## monoclinic silver gold tin telluride (AgAuSnTe3) (space group No. 9)
HSE06 results
energy of formation: -0.17 eV/atom